{"formula": "Zn3Ca2BaO3S3", "sg": "R3", "xc": "HSE", "volumetric mass density [g/cm^3]": 4.147, "mean distance to the closest neighbouring atom [angstrom]": 2.131, "a-axis lattice constant [angstrom]": 6.632, "unit-cell parameter c [angstrom]": 17.59, "average distance from Ba to its 3 nearest neighbors [angstrom]": 2.550, "average distance from Ca to its 3 nearest neighbors [angstrom]": 2.261}
{"formula": "ordered Ge0.125Si0.875", "sg": "P3m1", "xc": "r²SCAN", "volumetric mass density [g/cm^3]": 2.735, "mean distance to the closest neighbouring atom [angstrom]": 2.362, "a-axis lattice constant [angstrom]": 3.850, "unit-cell parameter c [angstrom]": 12.74, "average Ge-site bond length (4 nearest neighbors) [angstrom]": 2.385}
{"formula": "TiNbMoN3", "sg": "Cm", "xc": "GGA-PBEsol", "volumetric mass density [g/cm^3]": 7.743, "mean distance to the closest neighbouring atom [angstrom]": 2.137, "a-axis lattice constant [angstrom]": 7.474, "b-axis lattice constant [angstrom]": 2.875, "unit-cell parameter c [angstrom]": 5.696, "∠(a, c) of the conventional cell [°]": 102.4}
{"formula": "CoO", "sg": "P42/mmc", "experiment": "CoO (rock salt, Fm-3m): density 6.438 g/cm³ (299 K, X-ray density)", "xc": "GGA-PBEsol", "volumetric mass density [g/cm^3]": 6.776, "mean distance to the closest neighbouring atom [angstrom]": 1.854, "a-axis lattice constant [angstrom]": 2.672, "unit-cell parameter c [angstrom]": 5.144, "average Co-site bond length (4 nearest neighbors) [angstrom]": 1.854}